Computed values

compound & symmetry & method & energy of formation [eV/atom] \\
\hline
Ba6N3Br2Cl & P-3m1, No. 164 & r2SCAN+rVV10 & -1.6 \\
Pt8Ta & I4/mmm, No. 139 & r²SCAN & -0.4 \\
AlNaTe2 & I4/mcm, No. 140 & r2SCAN+rVV10 & -0.8 \\
Bi14CrO24 & P1 & r²SCAN & -1.4 \\
BeSiAsP & I2_12_12_1, No. 24 & r²SCAN & -0.4 \\
In4GeS4 & Pa-3 & r²SCAN & -0.6 \\
La2Si3O9 & P6_3/m, No. 176 & r2SCAN+rVV10 & -3.4 \\
Cu7Rh & Fm-3m, No. 225 & r²SCAN & 0.0 \\